DFT results

HSE06 gives the (11-20) surface of YSc2S3 (space group P-3m1) (5.6 Å film) (remark: doubtful: it includes the strain energy of another functional's geometry) a surface energy of 1.00 J/m².